Within HSE06, ordered In0.8Al0.2N in Cm is found to have a lattice constant a of 11.40 Å, a lattice constant b of 3.425 Å, a lattice constant c of 8.429 Å, a density of 6.450 g/cm³, a mean distance to the nearest neighbour of 2.049 Å and a β of the conventional cell of 119.5 °. Within r2SCAN, Ti2NbNi3Cu3Al3 in Imm2 (at 10 GPa) is found to have a density of states within about 0.4 eV of the Fermi level of 0.329 states/eV per atom. Sn2Pt5 in P4/mmm was studied in PBEsol, where its bulk modulus equals 199 GPa. Within PET-OMAD-S (machine-learned potential), SnPb2Mg2Se5 in I4/mmm (at p = 4 GPa) is found to have a volume of 23.4 Å³/atom. Within LDA, C7H9N in Fdd2 (at p = 0.5 GPa) is found to have a computed smallest direct gap of 3.815 eV. BiNS2F6 in Cmmm (+1.5% shear strain between [100] and [010]) was studied in evGW0@r2SCAN, where its computed band gap equals 5.61 eV. Within rev-vdW-DF2, ordered Sb2AsTe0.5S1.5 in Cm (uniaxial strain ε = -0.8% along [010]) is found to have a computed band gap of 0.00 eV. Within MACE-MPA-0 (machine-learned potential), NiPtZr2Ge2 in R3m is found to have a shear modulus (Hill average) of 61.22 GPa, a Young's modulus (Hill average) of 163.0 GPa, an elastic constant C11 of 242.2 GPa, an elastic constant C12 of 122.8 GPa, an elastic constant C13 of 112.5 GPa and an elastic constant C33 of 271.1 GPa. Within B1WC, ordered PbHg1.5Zn0.5S3 in P3m1 is found to have a computed smallest direct gap of 1.472 eV. Li2RbAsCl6 in R-3 was studied in r2SCAN, where its volume equals 27.4 Å³/atom. zinc-blende Si0.5Sn0.5 (+1.5% equibiaxial strain in (111)) was studied in GFN1-xTB (tight binding), where its lowest optical phonon at the zone centre (negative if imaginary) equals 351.0 cm⁻¹. Within HSE06, MgCo4Zn3 in P4/mmm (remark: doubtful: the cell is unstable against strain in DFT) is found to have a bulk modulus of 102 GPa. Within r2SCAN, InGeTe3 in P2_1/m is found to have a density of states within about 0.2 eV of the Fermi level of 0.297 states/eV per atom. ScP in P-6m2 was studied in HSE06, where its computed band gap equals 0.00 eV. As measured, ScP (Fm-3m) has a band gap of 1.1 eV (p to d gap). Ta2VO6 in P42/mnm was studied in LDA+U (remark: not the ground state), where its net moment equals 0.33 μB/atom. Pd3Rh2 in R-3m was studied in r2SCAN, where its volume equals 14.5 Å³/atom.